DFT results

[DD-PBE0] 3C-CSi in F-43m, tungsten incorporated on the silicon sublattice (W_Si), 1 in every 27 substituted: computed largest spacing between adjacent energy levels near the Fermi level = 1.298 eV, total spin moment m_s of the cell = 1.987 μ_B, highest spin magnetic moment among all atomic sites = 1.134 μ_B [observed: undoped CSi (3C, zincblende, F-43m): band gap = 2.4 eV (298 K)]